{"formula": "HfO₂/SiO₂:N/Si(001)", "case": "O atom (bonded to 2 Si at 1.62 to 1.71 Å with an angle of 148°; 1.7 Å from the defect's centre; at the Si/SiO2 interface at the channel's lower face) at a Si dangling bond (backed by two Si and one O) (charge -1; at the Si/SiO2 interface at the channel's lower face) in a stack", "xc": "HSE06", "remark": "one small model of the interface", "IAO partial charge on O in the ground state [e]": -0.88}